MgCu2In [P63/mmc], Ag substituting for Cu, 1 in 12
functional: MACE-MPA-0 (machine-learned potential)
substitutional energy: 0.06 eV

Yb2CdS4 [I41/amd], In substituting for Cd, 1 in 4
functional: MACE-MPA-0 (machine-learned potential)
substitutional energy: -1.42 eV

rhombohedral V$_{2}$Mn$_{3}$Ru$_{3}$ [R3m], substitutional cobalt impurity at the ruthenium site (site 2 of 3), sublattice concentration 1/12
functional: GGA-PBEsol
remark: doubtful
substitutional energy: 0.12 eV

C15 ZrCo2 [Fd-3m], La substituting for Zr, 1 in 8
functional: GGA-PBEsol
substitutional energy: 1.41 eV